Computed values

We ran DFT-r2SCAN on the Si_In defect (site 5 of 5) in In5AlAs6 (Pm, monoclinic) (1/10 substitution) and found that its lattice constant a is 7.368 Å, its lattice constant b is 4.254 Å, its lattice constant c is 10.37 Å, its mean distance from the doped site to its 4 nearest neighbours is 2.429 Å and its change in volume per atom is -1.328 %.